DFT results

Crystal & Space group & Functional & Cell volume per atom [Å³/atom] \\
\hline
scandium indium aluminum nitride (ScInAlN3) & #156 & PBE & 11.1 \\